GeSe2 in the amorphous state, reaction Ge-Se + H2S → Ge-SH + H-Se of one molecule with one Ge-Se bond, at one 2.39 Å bond picked as typical, with the attacked Ge bonded to 4 Se, and the leaving Se to 1 Se and 1 Ge at an angle of 102° to the bond, with the molecule beside it, before it reacts | r2SCAN+rVV10 (remark: a learned potential made the glass) | Bader charge on the attacked Ge atom: 0.96 e | net atomic charge of the leaving Se from Bader analysis: -0.24 e | q_Bader(S of the molecule): -0.06 e | AIM charge on the hydrogen atom being transferred: 0.02 e